At the r2SCAN ΔSCF level, an O atom (neighbours Zn at 1.94 Å (which has 5 O), Zn at 2.06 Å (4 O), In at 2.08 Å (5 O), In at 2.17 Å (5 O)) in non-crystalline InGaZnO4 (melt-quench model no. 1, without defects) (remark: not checked against measurements; a learned potential made the glass) shows a core-level O 1s binding-energy shift (relative to its element's mean in the defect-free film) of -0.02 eV.